Calculated properties

[DFT-HSE06] Pr₄Cu₂O₇ (C2/m, #12) (remark: 4f levels left out): calculated direct band gap = 3.58 eV